Simulation summary

Q: What does r2SCAN+D3(BJ)-ATM give for Te7Se5 [P1] (remark: doubtful: it relaxed to a cell whose proportions differ from the given one's by over 8%)?
A: The electron effective mass is 0.15 m_0.

Q: What does LDA give for H2YGaO4 [Pm]?
A: The electron effective mass is 0.41 m_0.

Task: estimate the r²SCAN result for Mg<sub>2</sub>AlInP<sub>2</sub>O<sub>10</sub> [P2<sub>1</sub>].
Answer: electron effective mass 0.56 m_0

Q: What does TPSS give for Y<sub>4</sub>Hf<sub>2</sub>TiSnO<sub>14</sub> [C2/m]?
A: The electron effective mass is 1.66 m_0.

Q: What does GGA-PBE give for Cd<sub>5</sub>HgS<sub>3</sub>Se<sub>3</sub> [Pm]?
A: The electron effective mass is 0.05 m_0.

Task: estimate the GGA-PBEsol result for HfZrSnGeO8 [Pm].
Answer: electron effective mass 0.38 m_0

Q: What does PBE+D3(BJ) give for HfSSe [Cm] (remark: doubtful)?
A: The electron effective mass is 0.48 m_0.

Task: estimate the LDA result for a sheet of Ga2TeSe [P63mc] (3 layers).
Answer: electron effective mass 0.13 m_0

Task: estimate the LDA result for Mg2Zn2Br3Cl5 [P1].
Answer: electron effective mass 0.36 m_0

Task: estimate the PBE+D3(BJ) result for a two-dimensional structure of 2H ε-gallium selenide (2 monolayers).
Answer: electron effective mass 0.14 m_0

Q: What does r²SCAN give for Mg2Zn2S3Se [Pmm2]?
A: The electron effective mass is 0.22 m_0.

Task: estimate the GGA-PBEsol result for Hf<sub>2</sub>ZrSi<sub>3</sub>O<sub>12</sub> [P1].
Answer: electron effective mass 0.58 m_0

Task: estimate the WC result for Sr<sub>2</sub>Pb<sub>2</sub>ZrSnTi<sub>2</sub>O<sub>12</sub> [I4mm] (remark: doubtful).
Answer: electron effective mass 0.72 m_0

Q: What does r²SCAN give for CsRbPt3S4 [Fmm2] (remark: doubtful)?
A: The electron effective mass is 0.99 m_0.

Task: estimate the GGA-PBEsol result for LiAgCO3 [P21].
Answer: electron effective mass 0.96 m_0

Task: estimate the rev-vdW-DF2 result for B<sub>6</sub>N<sub>3</sub>AsP<sub>2</sub> [P31m] (remark: doubtful).
Answer: electron effective mass 0.49 m_0

Q: What does r2SCAN+D3(BJ) give for a two-dimensional structure of Mo<sub>2</sub>S<sub>3</sub>Te [Cm] (layer number N = 1)?
A: The electron effective mass is 0.57 m_0.

Q: What does GLLB-SC give for Hf<sub>2</sub>ZrS<sub>6</sub> [C2/m] (remark: doubtful)?
A: The electron effective mass is 0.66 m_0.

Task: estimate the r2SCAN+rVV10 result for AlNbO<sub>4</sub> (aluminum niobate) [Cmc2<sub>1</sub>].
Answer: electron effective mass 2.31 m_0

Task: estimate the r2SCAN+D3(BJ) result for CsTlClI [P4mm].
Answer: electron effective mass 0.39 m_0

Q: What does r²SCAN give for Al<sub>4</sub>In<sub>2</sub>P<sub>2</sub>As<sub>3</sub>Sb [Cm]?
A: The electron effective mass is 0.14 m_0.

Q: What does PBE+D3(BJ) give for WMoS2Te2 [Cm] (remark: doubtful)?
A: The electron effective mass is 0.56 m_0.

Q: What does PBEsol+D3 give for CsK<sub>3</sub>Na<sub>4</sub>Se<sub>4</sub> [P-43m]?
A: The electron effective mass is 0.28 m_0.

Q: What does PBE+D3(BJ) give for InS [C2/m]?
A: The electron effective mass is 0.27 m_0.
Experimentally, InS (orthorhombic, Pnnm) has an electron mass of 0.4 m_e.

Q: What does PBE+D3(BJ) give for a two-dimensional structure of MnS<sub>2</sub> (manganese disulfide) [P-1] (layer number N = 1) (remark: doubtful)?
A: The electron effective mass is 5.42 m_0.

Task: estimate the PBE+D3(BJ) result for a sheet of Sn5ZnO6 [Pm] (1 layer).
Answer: electron effective mass 1.35 m_0

Task: estimate the GGA-PBE result for Cd4HfSnO8 [P2/m].
Answer: electron effective mass 0.17 m_0

Task: estimate the WC result for Be<sub>3</sub>ZnS<sub>2</sub>Se<sub>2</sub> [R3m].
Answer: electron effective mass 0.36 m_0

Q: What does vdW-DF2 give for Sc5GaN6 [C2/m]?
A: The electron effective mass is 0.27 m_0.

Task: estimate the LDA result for PNbO<sub>4</sub> [Pna2<sub>1</sub>].
Answer: electron effective mass 0.81 m_0

Q: What does r²SCAN give for Zn<sub>3</sub>CdTeSe<sub>2</sub>S [Cm]?
A: The electron effective mass is 0.13 m_0.

Q: What does GGA-PBEsol give for ScNbO<sub>4</sub> (scandium niobate) [I-4m2] (remark: doubtful)?
A: The electron effective mass is 0.46 m_0.